r²SCAN gives the 99Ru Mössbauer spectrum of monoclinic Y5Ru (space group C2/m, No. 12) an isomer shift against Ru metal (Ru) of -0.02 mm/s.